Calculated properties

With PBEsol, we obtain for ordered PtGe0.25Si0.75 (Pm) a ⟨d⟩ from the Pt site to its 10 NNs of 2.685 Å. Calculations on ordered PtGe0.5Si0.5 (P21/m) with PBE yield a ⟨d⟩ from the Pt site to its 10 NNs of 2.742 Å. With PBE, we obtain for PdPt3Si4 (Pm) a ⟨d⟩ from the Pt site to its 10 NNs of 2.691 Å. Calculations on PdPt3Ge2Si2 (Pm) with PBE yield a ⟨d⟩ from the Pt site to its 10 NNs of 2.732 Å. With PBEsol, we obtain for MoGePt (I4mm) (remark: doubtful: the cells may differ in a second way, such as a distortion that only some of them made, so their differences needn't come from the stated change) a ⟨d⟩ from the Pt site to its 10 NNs of 2.770 Å.